DFT results

ScBiSe (space group P4/nmm, no. 129), (110) facet, slab thickness = 5.4 Å by r2SCAN → surface energy 0.43 J m-2
Y3Cu2Zn4 (space group C2/m, no. 12), (001) facet, slab thickness = 22.7 Å by PBEsol → surface energy 1.13 J m-2
Ti2AlC (space group R3m, no. 160), (11-20) facet, slab thickness = 6.1 Å by r2SCAN → surface energy 2.48 J m-2
RbCl2 (space group I4/mmm), (100) surface, 6.7 Å film by HISS (remark: doubtful: it includes the strain energy of another functional's geometry) → surface energy 0.26 J m-2